Simulation summary

We ran LDA (VWN) on tetragonal Sc$_5$CoGa$_4$ [P4/mmm] (biaxially strained by -3% in the (001) plane) and found that its density of states within about 0.2 eV of the Fermi level is 0.511 states/eV per atom, its spin polarisation near the Fermi level is 1.37 % and its largest spin moment on one atom is 0.589 μB. We ran r²SCAN+rVV10 on trigonal FeSn$_2$C$_6$P$_6$ [P-31m] (remark: doubtful) and found that its hole mass (harmonic mean over directions) is 0.355 m_e. When tetragonal Mn$_3$Pt$_4$In [I4/mmm] is calculated with MACE-MPA-0 (machine-learned potential) (remark: not the ground state), the volume is 15.7 Å³/atom. We ran PBEsol on trigonal Pd$_2$Zn$_3$ [P-3m1] and found that its formation energy is -0.34 eV/atom. We ran B1WC on La4SiGeBr4 [P2/m] and found that its calculated band gap is 0.97 eV. When Ta2WRu4Co [C2/m] is calculated with r2SCAN, the density is 14.43 g/cm³, the mean distance to the nearest neighbour is 2.710 Å, the lattice constant a is 7.514 Å, the lattice constant b is 7.871 Å, the lattice constant c is 5.421 Å and the β of the conventional cell is 133.6 °. When tetragonal Ca$_2$ScIn$_9$ [I4/mmm] is calculated with SevenNet-l3i5 (machine-learned potential), the elastic constant C44 is 12.37 GPa, the Poisson's ratio (Hill average) is 0.376, the longitudinal speed of sound in a polycrystal is 2.923 km/s, the transverse speed of sound in a polycrystal is 1.304 km/s and the elastic Debye temperature is 149.2 K. When rhombohedral BaPbSn$_2$O$_6$ [R32] is calculated with HSE06, the calculated band gap is 2.80 eV. We ran PET-OMat-S (machine-learned potential) on VCoFe6Pt2Ni6 [Cm] and found that its lowest optical phonon at the zone centre (negative if imaginary) is 95.50 cm⁻¹. We ran HSE06 on tetragonal Fe$_3$Pt$_2$Pd [P4/mmm] (magnetic configuration: parallel) and found that its net magnetic moment is 1.81 μB/atom. When tetragonal vanadium disulfide (VS$_2$) [P4$_2$/mnm] is calculated with r2SCAN (remark: doubtful: the cell is unstable against strain in DFT), the elastic constant C11 is 79.95 GPa, the elastic constant C12 is 178.0 GPa, the elastic constant C13 is 62.26 GPa, the elastic constant C33 is 184.5 GPa and the elastic constant C44 is 74.55 GPa. We ran PBEsol on monoclinic Ag$_2$CdSiSSe$_3$ [Cm] and found that its transverse speed of sound in a polycrystal is 1.725 km/s and its elastic Debye temperature is 200.7 K. We ran PBEsol on monoclinic Ba$_2$SiO$_2$S$_2$ [P2$_1$/m] and found that its formation energy is -2.40 eV/atom. We ran HSE12 on IrRh7 [Fm-3m] and found that its density of states within about 0.2 eV of the Fermi level is 0.761 states/eV per atom. We ran r2SCAN on monoclinic Sr$_2$HfSbO$_6$ [P2$_1$/c] and found that its density of states within about 0.4 eV of the Fermi level is 0.196 states/eV per atom. When cubic Nb$_2$MoRu [Fm-3m] is calculated with PET-OMat-S (machine-learned potential), the formation energy is -0.21 eV/atom.